Computed values

We ran HSE06 on r2SCAN geometries on an extra Rh atom in amorphous sp²-bonded BN (charge -1, Fermi level at mid-gap, mean over cells' lowest sites) (remark: not checked against measurements; the glass is a bond-switching model; the glass settled further in some cells) and found that its solution energy relative to an isolated Rh atom is -3.18 eV. We ran RPBE on r2SCAN geometries on substitutional Ga on the C site (Ga(C)) in CTi (Fm-3m) (remark: not checked against measurements) and found that its solution energy of Ga relative to bulk Ga and diamond is 3.58 eV. When interstitial Sb in ZrB2 (P6/mmm) is calculated with PBEsol on r2SCAN geometries (remark: not checked against measurements; may not be converged with the cell's size; it pushes an atom of B off its site), the heat of solution of Sb from bulk antimony is 12.60 eV. We ran r²SCAN on substitutional Nb on the Al site (Nb(Al)) in AlCTi2 (P6_3/mmc) (remark: not checked against measurements) and found that its dissolution energy of Nb with elemental bulk Nb and Al as reference states is 1.76 eV.